First-principles data

compound, space group, theory, remark, mixing enthalpy with respect to Fm-3m Li₂O and Fm-3m Na₂O [meV atom⁻¹]
ordered Na₁.₂₅Li₀.₇₅O, "P-43m, #215", PBEsol, doubtful: the cell and its end members may not have kept one structure, 118.2
Na7LiO4, P-43m, PBEsol, doubtful: the cell and its end members may not have kept one structure, 44.37